DFT results

Mg2ZrAgAuGa2 in P2/m, no. 10 by r²SCAN -> mean distance from Au to its 11 nearest neighbours 2.903 Å, mean distance from Ag to its 11 nearest neighbours 2.903 Å